Computed values

| Crystal | Theory | Remark | Energy separation to the next level [meV] |
|---|---|---|---|
| silicon doped with 4×10¹³ cm⁻³ of aluminum at a strain of +0.6% | effective-mass theory with HSE06 parameters and dopant level | the next with an even envelope | 30.8 |
| GaP with 1×10¹³ cm⁻³ Mg at +0.44% strain | effective-mass theory with HSE06 parameters and dopant level | the next with an even envelope | 25.4 |